First-principles data

We ran HSE06+D3 on RbFeMo2O8 (space group P-3m1) (remark: D3 may have made this false) and found that its calculated min. direct gap is 3.96 eV.